Crystal; Space group; System; Functional; Remark; Result
HfZrO4; Pc, #7; nearest-neighbor Y_{Hf}–Ta_{Hf} pair, polar orthorhombic phase, Hf and Zr in alternate (001) planes, charge +1, spin 1/2, about C1 symmetry, nucleus: O with 2 Hf at 2.06 to 2.11 Å and 1 Zr at 2.18 Å, 2.71 Å from the atom with the most spin; r2SCAN on HSE06 geometries; "a lower, rearranged state exists; in a test radical the isotropic part was over 25% off the all-electron value"; "isotropic ¹⁷O hyperfine constant A_iso -9.94 MHz; axial component of the ¹⁷O hyperfine tensor, (A∥ − A_iso)/2 -10.4 MHz"
monoclinic ZrO2; P2_1/c, #14; nearest-neighbor Nb_{Zr}–Ga_{Zr} pair, charge +1, spin 1/2, about C1 symmetry, nucleus: O with 3 Zr at 2.04 to 2.20 Å, 2.73 Å from the atom with the most spin; HSE06; a lower, rearranged state exists; "isotropic ¹⁷O hyperfine constant A_iso -10.0 MHz; axial component of the ¹⁷O hyperfine tensor, (A∥ − A_iso)/2 -8.50 MHz; N↑ − N↓ in the atom's Voronoi cell 0.048 electrons; s-projected spin magnetization within the atom's PAW sphere 0.002 electrons; local p-channel spin population (PAW-sphere projection) 0.044 electrons"
ferroelectric orthorhombic HfO2; -; nearest-neighbor v_{O}–Mg_{Hf} pair, charge +1, spin 1/2, on the O site with 3 Hf at a mean 2.10 Å, about C1 symmetry, nucleus: O with 4 Hf at 2.14 to 2.21 Å, 2.69 Å from the atom with the most spin; PBEsol on HSE06 geometries; "this charge is never the stable one; the electron may be partly the host's own"; "isotropic ¹⁷O hyperfine constant A_iso -0.88 MHz; axial component of the ¹⁷O hyperfine tensor, (A∥ − A_iso)/2 -4.64 MHz; e²qQ/h for ¹⁷O -1.72 MHz; N↑ − N↓ in the atom's Voronoi cell 0.026 electrons"
α-Al2O3; -; nearest-neighbor Zr_{Al}–Zn_{Al} pair, charge +1, spin 1/2, about C1 symmetry, nucleus: O with 4 Al at 1.88 to 2.04 Å, 2.42 Å from the atom with the most spin; HSE06; -; "isotropic ¹⁷O hyperfine constant A_iso -27.7 MHz; axial component of the ¹⁷O hyperfine tensor, (A∥ − A_iso)/2 -32.6 MHz; e²qQ/h for ¹⁷O -1.59 MHz; asymmetry parameter η 0.69; N↑ − N↓ in the atom's Voronoi cell 0.189 electrons; s-projected spin magnetization within the atom's PAW sphere 0.005 electrons"
HfSiO4; I4_1/amd, #141; Ti_{Hf} defect, charge -2, spin 1, about Cs symmetry, nucleus: O with 1 Si at 1.59 Å, 1 Hf at 2.00 Å and 1 Ti at 2.71 Å, 2.71 Å from the atom with the most spin; r2SCAN on HSE06 geometries; in a test radical the isotropic part was over 25% off the all-electron value; "isotropic ¹⁷O hyperfine constant A_iso -17.4 MHz; axial component of the ¹⁷O hyperfine tensor, (A∥ − A_iso)/2 -1.48 MHz"
monoclinic Ga2O3; -; nearest-neighbor C_{O}–C_{O} pair, charge +1, spin 1/2, on the O site with 3 Ga at a mean 1.91 Å and the O site with 3 Ga at a mean 1.91 Å, about Ci symmetry, nucleus: O with 4 Ga at 1.87 to 2.05 Å, 2.8 Å from the atom with the most spin, mean of 2 alike; PBEsol on HSE06 geometries; -; "isotropic ¹⁷O hyperfine constant A_iso 0.80 MHz; axial component of the ¹⁷O hyperfine tensor, (A∥ − A_iso)/2 -5.79 MHz; e²qQ/h for ¹⁷O -1.73 MHz; N↑ − N↓ in the atom's Voronoi cell 0.035 electrons"
α-quartz SiO2; P3221; Ga on Si's site next to interstitial Cu, charge +1, spin 1/2, about C1 symmetry, nucleus: O with 2 Si at 1.63 to 1.64 Å, 2.67 Å from the atom with the most spin; HSE06; -; "isotropic ¹⁷O hyperfine constant A_iso -9.33 MHz; axial component of the ¹⁷O hyperfine tensor, (A∥ − A_iso)/2 -2.29 MHz; e²qQ/h for ¹⁷O -5.00 MHz; asymmetry parameter η 0.63; N↑ − N↓ in the atom's Voronoi cell 0.011 electrons; s-projected spin magnetization within the atom's PAW sphere 0.001 electrons"
cubic Y2O3; Ia-3; Cu on Y's site, charge +2, spin 1, on the Y site with 6 O at a mean 2.28 Å, about C1 symmetry, nucleus: O with 1 Cu at 1.89 Å and 3 Y at 2.35 to 2.77 Å, 3.0 Å from the atom with the most spin; DD-PBE0 on HSE06 geometries; a lower, rearranged state exists; "isotropic ¹⁷O hyperfine constant A_iso -2.51 MHz; axial component of the ¹⁷O hyperfine tensor, (A∥ − A_iso)/2 -3.07 MHz; e²qQ/h for ¹⁷O -8.03 MHz; N↑ − N↓ in the atom's Voronoi cell 0.034 electrons"